{"formula": "hydroxylated α-cristobalite SiO2(101) (single silanols, 4.9 OH/nm²)", "case": "band of the antisymmetric Mo-Cl stretch of Cl bonded to Mo (the lower in wavenumber of 2 such; one mode per cell) at the reacting site before the step O-MoCl4* + AlEt3 → O-MoEtCl3* + AlEt2Cl (earlier: MoCl5 binds at O-H and loses Cl as HCl), A_cell = 1.6 nm²", "xc": "rev-vdW-DF2", "mean bond distance of the stretching bonds [Å]": 2.298}
{"formula": "amorphous InGaZnO4 surface carrying 6.9 × 10¹⁴ OH/cm²", "case": "band of the symmetric C-H stretch of CH3 bonded to Al (one mode per cell) at the reacting site after the step O-H* + O-AlMe2* → (O)2AlMe* + CH4 (earlier: AlMe3 monomer binds at O-H and loses Me as CH4), A_cell = 1.2 nm²", "xc": "rev-vdW-DF2", "remark": "one small patch, and a learned potential made the glass; the product may have lower forms", "mean bond distance of the stretching bonds [Å]": 1.103}
{"formula": "HfO2(-111) (monoclinic, hydroxylated, terminal OH 2.3/nm², bridging OH 2.3/nm²)", "case": "band of the antisymmetric C-F stretch of CF bonded to C and two F (the higher in wavenumber of 2 such; one mode per cell) at the reacting site after the step OH* + CF3COOH → O2CCF3* + H2O, A_cell = 1.3 nm²", "xc": "DFT-PBEsol", "remark": "the product may have lower forms", "mean bond distance of the stretching bonds [Å]": 1.335}
{"formula": "Mo(110) with O occupying threefold hollows at half-monolayer coverage, (2×1)", "case": "band of the antisymmetric N-H stretch of NH2 bonded to Mo and N (one mode per cell) at the reacting site after the step N2H4 → NHNH2* + H* (N2H4 dissociates at a bond to H), A_cell = 1.1 nm²", "xc": "r2SCAN+rVV10", "remark": "the product may have lower forms", "mean bond distance of the stretching bonds [Å]": 1.022, "Cartesian harmonic force constant k coupling the two atoms along their bond [eV/Å²]": 38.2}
{"formula": "β-Si3N4(0001) with 6.0 NH2 and 6.0 NH per nm²", "case": "band of the Hf-N stretch of N bonded to two C and Hf (mixed with the rock of CH3 bonded to N; one mode per cell) at the reacting site after the step N-H* + Hf(NMe2)4 → N-Hf(NMe2)3* + HNMe2, 1.5 nm² cell", "xc": "DFT-PBEsol", "remark": "the product may have lower forms", "mean bond distance of the stretching bonds [Å]": 2.057}
{"formula": "bare ruthenium (0001) substrate", "case": "band of the Ru-O stretch of O bonded to C and Ru (one mode per cell) at the reacting site after the step CoCp(CO)2 → Co(C5H5)(CO)* + CO*, A_cell = 1.0 nm²", "xc": "rev-vdW-DF2", "remark": "the product may have lower forms", "mean bond distance of the stretching bonds [Å]": 2.203}
{"formula": "(0001)-oriented α-Al2O3 with a bare surface", "case": "band of the Al-O stretch of O bonded to Al and Hf (one mode per cell) at the reacting site after the step HfCl3* → HfCl2* + Cl* (earlier: HfCl4 dissociates at its bond to Cl), A_cell = 1.4 nm²", "xc": "r2SCAN+rVV10", "remark": "other bonds also changed, which the equation doesn't show; the product may have lower forms", "mean bond distance of the stretching bonds [Å]": 1.750, "Cartesian harmonic force constant k coupling the two atoms along their bond [eV/Å²]": 16.3}
{"formula": "Si(100)-(2×1)-H phase with all dimers doubly occupied as H–Si–Si–H", "case": "band of the C-C stretch of CH bonded to two C and Hf (mixed with the bend of CH bonded to two C and Hf; C-C stretch of CH3 bonded to C; the highest in wavenumber of 3 such; 2 modes per cell) at the reacting site after the step Si-H* + Hf(MeCp)2Me(OMe) → Si-Hf(MeCp)2(OMe)* + CH4, A_cell = 1.2 nm²", "xc": "r2SCAN+rVV10", "remark": "the product may have lower forms", "mean bond distance of the stretching bonds [Å]": 1.413, "Cartesian harmonic force constant k coupling the two atoms along their bond [eV/Å²]": 29.0, "contribution of the assigned motion to the band [%]": 44}
{"formula": "H-terminated In0.5Ga0.5P(001) with 2×2 periodicity", "case": "band of the antisymmetric C-H stretch of CH3 bonded to Zn (2 modes per cell) at the reacting site after the step Zn(CH3)2(g) + H* → ZnCH3* + CH4(g) (at a surface P atom; with one H on each dimer), A_cell = 1.3 nm²", "xc": "rev-vdW-DF2", "remark": "the product may have lower forms", "mean bond distance of the stretching bonds [Å]": 1.100}
{"formula": "bare iridium (111) substrate", "case": "band of the C-C stretch of CH bonded to two C and Pt (mixed with the bend of CH bonded to two C and Pt; bend of CH bonded to two C, Ir and Pt; the highest in wavenumber of 3 such; one mode per cell) at the reacting site after the step Pt(MeCp)Me3 → C9H15Pt* + H* (Pt(MeCp)Me3 dissociates at a C-H bond of the ring's methyl), A_cell = 1.0 nm²", "xc": "r2SCAN+rVV10", "remark": "the product may have lower forms", "mean bond distance of the stretching bonds [Å]": 1.406, "Cartesian harmonic force constant k coupling the two atoms along their bond [eV/Å²]": 31.4, "contribution of the assigned motion to the band [%]": 31}
{"formula": "bare TiN(100) surface with no adsorbates", "case": "band of the Ti-O stretch of O bonded to Mo and Ti (the lower in wavenumber of 2 such; one mode per cell) at the reacting site after the step MoO2Cl2 → MoO2Cl* + Cl*, A_cell = 1.2 nm²", "xc": "DFT-PBEsol", "remark": "the product may have lower forms", "mean bond distance of the stretching bonds [Å]": 2.015}